1. Hf4CN3(01-15) surface (R-3m): r2SCAN work function 3.1 eV
2. Pt8Ti(411) surface (I4/mmm): r2SCAN work function 5.3 eV